r2SCAN predicts that CsK2H6N3 (Cm, No. 8) (remark: doubtful: the cell and its end members may not have kept one structure) has an enthalpy of mixing ΔH_mix from the Cm end members CsH2N and KH2N of 4.190 meV/atom.